| Compound | System | Method | Remark | Segregation energy at the most favorable segregation site, referenced to the lowest-energy bulk Mo site (negative means segregation is favorable) [eV] |
|---|---|---|---|---|
| zinc at the Σ17 (530) symmetric grain boundary with tilt axis [001] in body-centred cubic molybdenum | 1.15 solute atoms per nm² | RPBE | the same calculation in r2SCAN missed its lab check | -0.43 |